Computed values

| Formula | Space group | Method | Result |
|---|---|---|---|
| Pd₁₂Cu₃Au | P4/mmm | DFT-r2SCAN | mean Bader charge on palladium atoms -0.07 e; mean Bader charge on copper atoms 0.31 e; mean Bader charge on gold atoms -0.16 e |
| Cu3O2F2 | P21/c | r2SCAN shifted to the HSE06 gap | refractive index n (λ → ∞) 2.00; high-frequency dielectric constant ε∞ 4.00; refractive index at 589 nm 2.09; long-wavelength birefringence 0.112; birefringence value (Δn) at λ = 589 nm 0.145; Abbe number 14 |
| ordered Mg₀.₅Hg₀.₅Se | Pmn2₁ | r2SCAN+rVV10 | modulus of elasticity in shear 14.2 GPa; Young's modulus of elasticity 39.0 GPa; Poisson ratio (ν) 0.37; crystal density 5.79 g/cc; bulk modulus 50.8 GPa; universal anisotropy index A^U 0.27 |
| Cs₂CaTa₆Cl₁₈ | R-3 | DFT-r2SCAN | compression modulus 23 GPa |